formula; case; method; d_min(Rh–C), q = +1 [Å]; Δr(Rh) from the lattice site, q = +1 [Å]; d_min(Rh–C), q = 0 [Å]; Δr(Rh) from the lattice site, q = 0 [Å]; d_min(Rh–C), q = -1 [Å]; Δr(Rh) from the lattice site, q = -1 [Å]
β-SiC; point defect Rh(Si); DD-RSH-CAM; 1.96; 0.01; 1.99; 0.01; 2.02; 0.01